DFT results

- TiF2* + H* → TiF* + HF* on the Si-terminated C49-TiSi2(021) surface (lattice parameters a < c < b): rev-vdW-DF2 (remark: the saddle is only one stage's, and another may be higher; DFT didn't follow the whole path) breaking Ti-F bond distance at the TS 2.25 Å, length of the forming F-H bond in the transition state 1.13 Å, TS imaginary mode frequency with a frozen slab (absolute value) 508 1/cm, Q_ads^TS (Bader, net) 0.49 e, ZPE(TS) − ZPE(reactant state) -0.09 eV
- the gas-phase dissociation CoI(CO) → Co(CO) + I: B2GP-PLYP-D3(BJ)//ωB97X-D3(BJ) (remark: not checked against measurements) BDE at 0 K 3.73 eV
- atomic O adsorbed on amorphous SiO2 with 4.1 Si-CH3 per nm², areal density of adsorbates: 0.69 nm⁻²: r2SCAN+rVV10 (remark: not checked against measurements; one small patch, and a learned potential made the glass; at best metastable, as a reacted form is lower in r2SCAN+rVV10; a bond of the surface opens) adsorption energy, negative when adsorption is favourable -1.71 eV, energy of adsorption from half an isolated O2 molecule 1.13 eV
- 4H-carborundum, vanadium on the C site, 4H phase, k site of the C sublattice, charge state 0, spin moment 3 μB per defect, V relaxed off-center as in a vacancy–interstitial complex, averaged over crystal directions: HSE06 (partly with r2SCAN force constants) + T-matrix and Boltzmann transport (remark: the same calculation in r2SCAN missed its lab check; leaves out scattering by the defect's spin or reorientation; from a small supercell, whose images affect the defect strongly) defect concentration nd that lowers κL by 10% at 300 K 2.7e+18 cm^-3, defect concentration nd that lowers κL by 50% at 300 K 4.7e+19 cm^-3
- amorphous InGaZnO4 (a-InGaZnO4), O atom (bonded to 2 Ga and 1 Zn; 2.86 Å from the defect) at interstitial H (charge -1; as H on metal; nearest metals In at 1.8 Å, In at 2.0 Å, Ga at 2.7 Å, Zn at 2.7 Å and Zn at 3.0 Å): r2SCAN (remark: not checked against measurements; a learned potential made the glass; usually not the lowest form at this charge; includes a lasting rearrangement of the glass; without the cell's charged background, about 0.2 eV higher per unit of positive charge; with the core hole its sign may differ) O 1s binding energy shift without final-state effects, relative to the O average in the defect-free film 0.14 eV, defect-induced initial-state shift in the O 1s binding energy of the same atom 0.03 eV
- single Ni atom adsorbed on clean TiN(111) with Ti as the outermost layer: r2SCAN+rVV10 (remark: this method missed its lab check on barriers; the program warned about an electronic state; the slab's magnetism may be an artefact) lowest-barrier direction's hop activation energy 0.138 eV
- molecular O2 at an interstitial site in a-Ga-Zn-O (Ga:Zn atomic ratio 2:1), at a site beside a void where it rests at charge 0 as a triplet O2 molecule, with O bonded to Zn at 2.34 Å, Zn at 2.48 Å, and O bonded to Zn at 2.37 Å, Fermi level at the conduction band minimum, against O2 gas: HSE06 (relaxed in HSE06) (remark: a learned potential made the glass; not checked against measurements, and a related check on crystals missed; without dispersion; one site in one model; includes a lasting rearrangement of the glass) energy of formation for charge state 0 1.09 eV, energy of formation for charge state -1 -0.49 eV, energy of formation for charge state -2 -1.28 eV
- Rh(111) with adsorbed CH2C(O)CHCO: rev-vdW-DF2 (remark: this method missed its lab check) formation energy relative to CH4(g), H2O(g) and H2(g) 4.26 eV
- an O vacancy in amorphous In-Ga oxide (In:Ga = 1:5), 180-atom sample no. 5, Fermi level at the conduction band minimum, against ½O2: HSE06 (remark: a learned potential made the glass; not checked against measurements) sum of the lowest formation energy and the long-range migration barrier, charge +2 4.53 eV
- polar orthorhombic (Pca21) HfO2 with Ce on 12.5% of the cation sites, with the dopants filling adjacent cation planes in turn, normal to the polar phase's a axis, stress-free, Hf28Ce4O64 cell: r2SCAN+rVV10 cell parameter a 5.276 Å, lattice constant b 5.073 Å, lattice constant c 5.093 Å
- slab model of the orthorhombic Pca21 Hf0.5Zr0.5O2 (110) surface (free-standing, 8 cation layers), c as the polar axis, Hf layers alternating with Zr layers, each surface carrying 1 adsorbed HF per 37 Å²: LDA on r2SCAN+rVV10 geometries (remark: not checked against measurements) γ_surf (mean of both faces, relative to the crystal and free HF at 0 K) 0.56 J/m², E_rel w.r.t. monoclinic P21/c bulk and HF(g) at 0 K 203.2 meV per cation, E(parent bulk) − E(monoclinic P21/c bulk) 43.9 meV per cation, adsorption energy per HF relative to the bare film (negative if favorable) -2.824 eV
- a-Si3N4 surface bearing 4.3 NH2 groups and 4.3 NH groups per nm², reaction NH2* + APTES → C9H22NO3Si* + NH3 (APTES = (3-aminopropyl)triethoxysilane), 1.16 nm² surface unit cell: r2SCAN+rVV10 (remark: its edge-sharing tetrahedra may be unusually reactive; one patch of a glass that a learned potential made; the slab has a lower form) length of the new Si-N bond in the product 1.70 Å
- the reaction chain-C6* → CCCC* + C2* on Al/Co-terminated CoAl(110), chain-C6: a chain of bare carbon atoms: harmonic transition-state theory on rev-vdW-DF2 (remark: this method missed its lab check on barriers; the barrier may be too low, as DFT didn't follow the whole path) lg(k_fwd/s⁻¹) at 200 °C -2.6, lg(k_fwd/s⁻¹) at 300 °C -0.2, lg(k_fwd/s⁻¹) at 400 °C 1.5
- gas-phase ion-pair formation e⁻ + GeH2Me2 → GeH2Me⁺ + CH3⁻ + e⁻: CCSD(T)//ωB97X-D3(BJ) (remark: not checked against measurements) thermochemical threshold at 0 K 10.65 eV
- (110)-oriented W with a (2×1) superstructure of O in threefold hollows (one O per two surface W atoms), reaction HfCp(NMe2)3 → C11H22HfN3* + H* (by C-H scission, on the surface's metal atoms; HfCp(NMe2)3 = (cyclopentadienyl)tris(dimethylamido)hafnium), 1.13 nm² periodic slab, gas held at 10 Pa: transition-state theory on r2SCAN+rVV10 (remark: this method missed its lab check on sticking probabilities; crowded by its periodic images; with estimated vibrations) activation energy for reaction out of the adsorbed state from the Arrhenius equation at 250 °C 0.89 eV, log₁₀ of the Arrhenius prefactor for the surface reaction starting from the adsorbed state, in s⁻¹, at 250 °C 12.9, log10 of the first-order rate constant for reaction of the adsorbed species, in s⁻¹, at 250 °C 4.3, log kb (base 10, backward reaction, s⁻¹) at 250 °C 2.8, log10 of the probability of reaction per gas-surface collision at 250 °C -2.0
- H2O2(a) → OOH(a) + H(a) on the Cu(111) facet: RPBE//rev-vdW-DF2 (remark: not checked against measurements) ΔEr (each adsorbed species calculated separately) 0.23 eV
- CH4 adsorbed on a bare anatase TiO2(101) slab, non-dissociative adsorption, θ = 0.86 nm⁻²: r2SCAN+rVV10 net QTAIM charge of the adsorbate 0.01 e, adsorption-induced vacuum level shift -0.16 eV
- amorphous oxide of In and Zn in the atomic ratio 1:1, O atom (neighbours Zn at 1.93 Å (which has 4 O), Zn at 1.96 Å (4 O), In at 2.06 Å (5 O), Zn at 2.23 Å (4 O); 2.31 Å from the defect) at interstitial H (charge 0; as H on metal; nearest metals Zn at 1.7 Å, Zn at 1.9 Å, Zn at 2.5 Å, Zn at 3.1 Å and Zn at 3.1 Å): HSE06 on r2SCAN geometries (remark: a learned potential made the glass; the structure isn't a minimum in HSE06; this form is never the stable one in HSE06) ¹⁷O isotropic hfcc -47.4 MHz, ¹⁷O hyperfine coupling Axx (smallest-magnitude principal value) -32.2 MHz, principal value of A(¹⁷O) with the second-largest magnitude -32.5 MHz, largest-magnitude ¹⁷O A-tensor principal component -77.4 MHz
- Σ37 (610)[001] symmetric tilt grain boundary in fcc Ag: LAK + Landauer transport (remark: the same calculation in r2SCAN missed its lab check) resistance-area product 0.0781 fΩ m², mean electron reflection probability 6.31 %, Landauer–Büttiker conductance per unit area 0.8088 ×10¹⁵ S/m²
- oxygen vacancy in amorphous In–Ga–Zn–O (In:Ga:Zn = 4:2:3), average of O sites with first-shell composition In2Zn2: r2SCAN (remark: a learned potential made the glass; not checked against measurements) ΔE vs the average O site for the +2 charge state -0.06 eV
- SiCl4* dissociation to SiCl3* + Cl* on Si-terminated IrSi(011) (cell axes ordered b < a < c): rev-vdW-DF2 breaking Si-Cl bond distance at the TS 2.16 Å, TS imaginary mode frequency with a frozen slab (absolute value) 131 1/cm, Q_ads^TS (Bader, net) -0.24 e, ZPE(TS) − ZPE(reactant state) -0.03 eV
- substitutional Hf on the Ga site at the 180° domain wall lying in the (21-30) plane of wurtzite GaN, IDB* domain wall, kink-to-kink distance 2½ cells, step carried by the kinks already present, charge state q = +1, planar defect density of 1 per 87 Å² of wall: HSE06 on r2SCAN+rVV10 geometries (remark: not checked against measurements; uncorrected for its images' field, which can attract the wall) barrier to the wall stepping through the defect in the more favorable direction 0.798 eV, domain-wall step barrier through the defect, harder direction 0.803 eV, overall barrier to wall passage through the defect, lower-barrier direction 1.252 eV, highest overall energy barrier for domain-wall motion past the defect in the harder direction 1.278 eV
- m-hafnium(IV) oxide, (Sn_Hf–N_i) defect complex, q = 0, 3-coordinate O site, point group C1: PBEsol at r2SCAN's lattice d(N–O) at the defect 1.328 Å
- InP (F-43m) with 6.25% of the P atoms replaced by C (1.2×10²¹ cm⁻³), periodic dopant array, charge state q = 0, cell fixed to the undoped r2SCAN+rVV10 lattice, no SOC: r2SCAN (remark: the same calculation in HSE06 missed its lab check) Moss–Burstein shift from rigid-band doping of the pure host to the same hole concentration 0.519 eV, rigid-band optical mass of the undoped host at the same hole density 0.540 m_0, unscreened free-carrier plasma energy from rigid emptying of the undoped host's valence bands to the same hole concentration 1.77 eV
- MoO(acac) adsorbed on Mo(110), acac: acetylacetonate: rev-vdW-DF2 d_min(Mo_ads-Mo_surf) 2.50 Å, closest C(ads)–Mo(surf) contact 2.14 Å, closest O(ads)–Mo(surf) contact 2.10 Å, longest carbon-carbon bond length in the adsorbate 1.52 Å, longest C-O bond length in the adsorbate 1.43 Å, d(Mo–C) in the adsorbate 2.34 Å
- Cl in place of Ru at the RuAl(110) / TaN(0001) (WC-type, Ta-terminated) coincidence interface, substituting for Ru 0.4 Å from the interface plane, one solute atom per 1.51 nm², matched at 6:10 surface cells, rotated by 24.7°, TaN strained by 1.6% and -0.5%: r2SCAN (remark: not checked against measurements; an idealized interface, with no sites tried inside the TaN) solute segregation energy, referenced to a substitutional site in bulk RuAl (negative values favour segregation) 0.04 eV
- gaseous ZrMe4, name: tetramethylzirconium: ωB97X-D3(BJ) Hirshfeld charge on Zr 0.77 e, Hirshfeld charge per methyl ligand -0.19 e
- a-InGaZnO (In:Ga:Zn = 1:1:2), O atom (bonded to 1 In, 1 Ga and 2 Zn; 3.54 Å from the defect) at an O vacancy holding two H (charge +2; as one H on metal and a hydroxyl; the missing O was bonded to 2 In and 2 Zn; nearest metals Zn at 1.8 Å, In at 2.1 Å, In at 2.4 Å, Zn at 3.0 Å and Ga at 3.4 Å): HSE06 on r2SCAN geometries (remark: such values missed their lab check; a learned potential made the glass; the sign means little, as η is near 1) ¹⁷O QCC (C_Q) 3.58 MHz
- elemental silicon-I, (S_Si–Ni_i) defect complex, spin magnetic moments of 0 and 1 μB in charge states 0 and -1, respectively, metastable in charge state 0: HISS + one-dimensional multiphonon theory with HSE06 coupling (remark: it has rearranged away from the named sites; other routes probably dominate; such values missed their lab check badly, and real capture can be far faster) direct MPE electron capture cross section at 300 K (initial charge 0) 2e-19 cm²
- a-InGaZnO (In:Ga:Zn = 1:3:6), Ga atom (bonded to 4 O at 1.86 to 1.88 Å), pristine, quenched model 4: HSE06 on r2SCAN geometries (remark: such values missed their lab check; a learned potential made the glass) ⁷¹Ga quadrupole coupling constant (C_Q) -8.6 MHz
- tungsten silicide (space group I4/mmm), freestanding 0.58-nm-diameter nanowire oriented along the [110] direction, 9 atoms per unit cell, composition W3Si6: r2SCAN (remark: not checked against measurements; partly reconstructed from the ideal cut; magnetic here, unlike the bulk, perhaps spuriously) per-atom excess energy E_exc vs. bulk (0 K) 1.270 eV atom⁻¹, excess energy normalized by the nominal surface area at 0 K 2.20 J/m²
- gaseous GeF2Br2⁻, doublet, anion of: dibromodifluorogermane: ωB97X-D3(BJ) zero-point vibrational energy (ZPVE) 0.149 eV, lowest harmonic frequency 62 1/cm, highest harmonic frequency 641 1/cm